According to PBEsol+DMFT, the point defect Au_Fe in FeRh₆Pt in P4/mmm (1 in 4) has a maximum dynamically screened moment of a d shell in the paramagnetic state of 2.491 μB and a maximum instantaneous local moment of a d shell of 2.793 μB.
At the DFT (PBEsol) level, Pd8Zn3P2 in Cmmm (remark: without LO-TO splitting) shows a highest-frequency Γ mode without LO–TO splitting of 352 cm⁻¹.
At the HSE06 hybrid DFT level, ordered In₂Al₀.₅Ga₁.₅NAs₃ in Cm (remark: doubtful: it includes the strain energy of another functional's geometry) shows a mixing energy relative to In₂Al₂NAs₃ and In₂Ga₂NAs₃ in the Pmm2 structure of 0.540 meV atom⁻¹.
According to r²SCAN+D4, the point defect Cl_Se (3-fold site) in Cs₂BaCd₂Se₄ in C2/m (1 in 12) has a total spin magnetic moment of the cell of 1 μB and a largest local magnetic moment (spin contribution) of 0.157 μB.
At the BEEF-vdW level, the point defect Hg_Ga in Pt₃GaO₈ in R3̄m (1 in 4) shows an average DOS within approximately ±0.4 eV of the Fermi level of 0.576 states/eV per atom.
According to HSE06 hybrid DFT, the point defect Lu_Y in hexagonal Y₃Ge₅ in P6̄2c (1 in 12) has an average DOS within approximately ±0.4 eV of the Fermi level of 0.240 states/eV per atom.
According to r2SCAN meta-GGA, Co₄NiAl₃ in Cmmm has a net magnetic moment μ of 0.37 μB per atom.
At the r2SCAN meta-GGA level, Mg₂La₃Ag in P4/mmm shows a formation enthalpy of -0.17 eV per atom.
According to DFT-LDA, the (110) face of cubic potassium hexafluorogermanate (11.6 Å film) (remark: doubtful: it includes the strain energy of another functional's geometry) has a surface energy of 0.19 J m⁻².
According to DFT-LDA, the (101) face of ordered Mg₀.₈Zn₀.₂Y in P4/mmm (10.8 Å film) has a workfunction of 3.31 eV.
According to r²SCAN+SOC, the point defect Vac_V× in Ca₂VIr₃ in P6₃/mmc (36-atom cell, from the pure elements) (remark: doubtful: it includes the strain energy of another functional's geometry) has a ΔEf of 2.72 eV.
According to PET-OMAD-S (machine-learned potential), YAg₂Al₂ in P4/nmm has a C44 of 45.59 GPa, a Hill-averaged Poisson ratio of 0.353, a polycrystalline longitudinal sound velocity of 4.523 km/s, a vt (polycrystal) of 2.158 km/s and a Debye temperature from elastic constants of 269.4 K.
At the DFT (PBEsol) level, Rb₂GeClI₃ in Immm shows a calculated bandgap energy of 0.85 eV.
At the HSE06 hybrid DFT level, a neutral F interstitial in MgV2O2F6 in C2 (33-atom cell) (remark: doubtful) shows a calculated maximum bandgap in the neighbourhood of the Fermi energy of 0.851 eV.
According to r2SCAN meta-GGA, the point defect O_N in ditungsten nitride in P6₃/mmc (1 in 8) has a substitutional energy of -0.64 eV.
At the r²SCAN+D3(BJ) level, Bi₅SbS₄Te₅ in Cm shows a formation enthalpy of -0.29 eV per atom.
According to r2SCAN meta-GGA, the (112̄0) face of Ti₃VAl₂N₂ in P3m1 (7.3 Å film) has an average DOS within approximately ±0.2 eV of the Fermi level of 0.600 states/eV per atom.
At the r2SCAN meta-GGA level, the (101) face of Mg₂Pd₃Zn in P4/mmm (11.4 Å film) shows a surface energy of 1.58 J m⁻².
At the optPBE-vdW level, a sheet of SiTe in Cmc21 (1 layer) shows an electron affinity of 4.30 eV.
According to r2SCAN meta-GGA, the point defect Cᵢ× in TaRu₃Si₂ in P4/mmm (24-atom cell) has a maximum atomic displacement in the host lattice of 0.182 Å.
According to vdW-DF-cx, the point defect V_Sn× (site 3 of 3) in Ag₆Sn₅ in C2/c (44-atom cell) has an average DOS within approximately ±0.4 eV of the Fermi level of 0.368 states/eV per atom.
At the HSE06 hybrid DFT level, Ta2W3Mo2 in R-3m shows a calculated bandgap energy of 0.00 eV.
According to PET-OMAD-S (machine-learned potential), Ta₂S₃ in P2₁/m has a lowest ω_opt(Γ) (< 0 if imaginary) of 82.79 cm⁻¹.
According to r2SCAN meta-GGA, the (101̄0) face of Li₂BaMg₂Si₂ in R3̄m (3.9 Å film) has a workfunction of 2.46 eV.